Within r2SCAN+rVV10, Hf substituting for Nb (site 2 of 5) in Nb5CrCN5 in Pm (1 in 10) (remark: not the ground state; doubtful) is found to have a total spin moment m<sub>s</sub> of the cell of 5.812 Bohr magnetons.
The Nb<sub>Sn</sub> defect in pyrochlore La<sub>2</sub>Sn<sub>2</sub>O<sub>7</sub> (1/8 substitution) was studied in GGA-PBEsol (remark: doubtful), where its total spin moment m<sub>s</sub> of the cell equals 0.333 Bohr magnetons and its max. atomic spin moment m<sub>s</sub> equals 0.174 Bohr magnetons.
Within r²SCAN, P substituting for Se (site 3 of 4) in Cd3HgSe4 in Pm (6.25% P) (remark: doubtful) is found to have a total spin moment m<sub>s</sub> of the cell of 0.246 Bohr magnetons and a max. atomic spin moment m<sub>s</sub> of 0.051 Bohr magnetons.
Within GGA-PBEsol, the Fe<sub>In</sub> defect in wolframite-type InVO<sub>4</sub> in #13 (1/4 substitution) is found to have a total spin moment m<sub>s</sub> of the cell of 5 Bohr magnetons and a max. atomic spin moment m<sub>s</sub> of 3.685 Bohr magnetons.
A substitutional Ag impurity at the Be site in BeHgS2 in No. 122 (1 in 8) was studied in WC (remark: doubtful), where its total spin moment m<sub>s</sub> of the cell equals 0.245 Bohr magnetons and its max. atomic spin moment m<sub>s</sub> equals 0.044 Bohr magnetons.
The Sb<sub>S</sub> defect (site 1 of 2) in ordered CdS<sub>0.5</sub>Se<sub>0.5</sub> in #24 (1/8 substitution) was studied in GGA-PBEsol (remark: doubtful), where its total spin moment m<sub>s</sub> of the cell equals 0.116 Bohr magnetons and its max. atomic spin moment m<sub>s</sub> equals 0.034 Bohr magnetons.
The V<sub>W</sub><sup>×</sup> defect (site 2 of 2) in Mn<sub>3</sub>WO<sub>6</sub> in #148 (simulation box of 40 atoms) was studied in Hartree-Fock (remark: not the ground state), where its total spin moment m<sub>s</sub> of the cell equals 54 Bohr magnetons and its max. atomic spin moment m<sub>s</sub> equals 4.492 Bohr magnetons.
Within r²SCAN, the Pb<sub>S</sub><sup>×</sup> defect (site 3 of 3) in Pb<sub>7</sub>S<sub>3</sub>SeTe<sub>3</sub> in #8 (simulation box of 42 atoms) is found to have a total spin moment m<sub>s</sub> of the cell of 2 Bohr magnetons and a max. atomic spin moment m<sub>s</sub> of 0.493 Bohr magnetons.
Within r²SCAN, the V<sub>O</sub><sup>×</sup> defect (site 4 of 5) in ZnFePO<sub>5</sub> in #2 (simulation box of 32 atoms) is found to have a total spin moment m<sub>s</sub> of the cell of 0.000 Bohr magnetons and a max. atomic spin moment m<sub>s</sub> of 3.929 Bohr magnetons.
The V<sub>Cl</sub><sup>×</sup> defect in BaPbCl<sub>4</sub> in #123 (simulation box of 24 atoms) was studied in BLYP (remark: doubtful: this method may have relaxed the cell to another structure than the given one), where its total spin moment m<sub>s</sub> of the cell equals 0.000 Bohr magnetons and its max. atomic spin moment m<sub>s</sub> equals 0.000 Bohr magnetons.
Within HSE, a neutral Bi vacancy in Ga2SbBi in P-4m2 (32-atom cell) (remark: doubtful) is found to have a total spin moment m<sub>s</sub> of the cell of 0.250 Bohr magnetons and a max. atomic spin moment m<sub>s</sub> of 0.024 Bohr magnetons.
The V<sub>N</sub><sup>×</sup> defect (3-fold site) in RbLaSiC<sub>4</sub>N<sub>8</sub> in #82 (simulation box of 30 atoms) was studied in r²SCAN, where its total spin moment m<sub>s</sub> of the cell equals 1 Bohr magnetons and its max. atomic spin moment m<sub>s</sub> equals 0.190 Bohr magnetons.
Within PBEsol+SOC, the Mn<sub>Si</sub> defect in Mg<sub>2</sub>SiO<sub>4</sub> in #164 (1/6 substitution) is found to have a total spin moment m<sub>s</sub> of the cell of 2.999 Bohr magnetons, a max. atomic spin moment m<sub>s</sub> of 2.511 Bohr magnetons and a largest absolute orbital contribution to an atom's magnetic moment of 0.033 Bohr magnetons.
Within r2SCAN+rVV10, the Ta<sub>Mo</sub> defect (site 2 of 3) in ordered W<sub>0.25</sub>Mo<sub>0.75</sub>S<sub>0.5</sub>Se<sub>1.5</sub> in #6 (1/6 substitution) (remark: doubtful: the moment doesn't fit the electron count, so bands are partly filled on this k-mesh) is found to have a total spin moment m<sub>s</sub> of the cell of 0.656 Bohr magnetons and a max. atomic spin moment m<sub>s</sub> of 0.127 Bohr magnetons.
The Fe<sub>Ge</sub> defect in alpha-quartz GeO<sub>2</sub> (1/9 substitution) was studied in DFT-LDA, where its total spin moment m<sub>s</sub> of the cell equals 4 Bohr magnetons and its max. atomic spin moment m<sub>s</sub> equals 3.158 Bohr magnetons.
Hg substituting for Al in Mn2CoAl in F-43m (1 in 8) was studied in r²SCAN (remark: doubtful: the run may have ended in a false, metastable or unconverged electronic or spin state), where its total spin moment m<sub>s</sub> of the cell equals 63 Bohr magnetons and its max. atomic spin moment m<sub>s</sub> equals 3.661 Bohr magnetons.